DFT results

Mn3 cluster on freestanding monolayer MoS2 with one in 16 top S atoms missing, energetically preferred 3D or upright adsorption geometry; r²SCAN+rVV10; shortest Mn-Mn bond length in the cluster: 2.44 Å; minimum distance to surface S atoms: 2.37 Å; total Bader charge of the cluster: 1.22 e; net Hirshfeld spin moment of the cluster: 4.0 μ_B; adhesion energy relative to the free cluster frozen in its supported geometry (positive = bound): 5.11 eV